Computed values

Cd1 O6 Ta2 (Imm2, #44) by PBEsol → bulk modulus B 180 GPa
As2 Cu1 Sb1 (I-42d, #122) by WC → D(E) averaged from about 0.2 eV below to about 0.2 eV above E<sub>F</sub> 0.153 states/eV per atom
BeCdSe2 (Pmc21) by r2SCAN → directional harmonic mean hole mass ⟨1/m<sub>h</sub>*⟩⁻¹ 0.434 m0
Sn2S3Te (Pmn21) by rVV10 → formation energy per atom -0.35 eV/atom
C1 Nb2 (P-3m1, #164), +2.4% biaxial strain in the (10-10) plane, other dimensions held by r2SCAN → D(E) averaged from about 0.2 eV below to about 0.2 eV above E<sub>F</sub> 0.317 states/eV per atom, average electron speed at the Fermi level 3.394 10⁵ m/s, strain energy E<sub>s</sub> 26.61 meV/atom, ⟨σ<sub>∥</sub>⟩ (tension positive) 11.80 GPa
C1 Mg1 Y3 (Pm-3m, #221) by PBEsol → ν<sub>H</sub> 0.283, longitudinal wave speed c<sub>L</sub> in a polycrystal 5.249 km/s, polycrystalline transverse sound velocity 2.889 km/s, θ<sub>D</sub> from the mean sound velocity 332.6 K
Ag2 Be1 Ge1 S4 (I-4, #82) by HSE06 → calculated smallest direct gap 2.699 eV
Ag1 Cl4 Cu3 (I-42m, #121), -0.8% biaxial strain in the (001) plane by MACE-MPA-0+D3(BJ) (machine-learned potential) → strain energy E<sub>s</sub> 0.148 meV/atom, ⟨σ<sub>∥</sub>⟩ (tension positive) -0.140 GPa